Calculated properties

[GGA-PBEsol] HfZrS₃Se in P3m1, Bi-for-Se substitution (BiSe), substitution level 1/4 (remark: doubtful: it includes the strain energy of another functional's geometry): ΔE_sub = 2.35 eV
[optB88-vdW] ordered Ta₀.₆Nb₀.₄Si in Immm: atomic volume = 17.2 Å³ per atom
[PBE+U] TaVP₂O₁₀ in Cm (remark: doubtful): m_e* = 3.54 m₀
[r²SCAN] D88 pentatitanium trisilicide, neutral vacant Ti site (VTi) (15-fold site), supercell of 32 atoms: average nearest-neighbor outward relaxation at the defect site = 0.005 Å, largest displacement magnitude among host-lattice atoms = 0.043 Å
[GGA-PBE] PtNiGeSi(010) surface in Pmc2₁, d_slab = 5.9 Å: work function φ = 4.50 eV
[HSE06@PBE] BiSeCl (bismuth selenochloride) in Pnma, (001) face, d_slab = 11.2 Å: E_vac − E_CBM = 3.97 eV
[GGA-PBEsol] AlGa₃P₃As in Amm2: density = 4.032 g/cm3, average nearest-neighbour interatomic distance = 2.367 Å, a = 3.890 Å, b-axis length = 7.781 Å, lattice parameter c = 11.00 Å, mean Ga–neighbor distance (4 nearest neighbors) = 2.382 Å
[GGA-PBE] NbS₂ (niobium disulfide) in P4₂/mnm, (001) face, d_slab = 9.9 Å (remark: doubtful: it includes the strain energy of another functional's geometry): γ_surf = 0.66 J m⁻²